DFT results

[DFT (LDA)] hexagonal Ir₃Zn (space group P-6m2): electronic DOS in a window of about ±0.2 eV centered on the Fermi energy = 0.903 states/eV per atom, Fermi-surface average of vF = 4.211 10⁵ m/s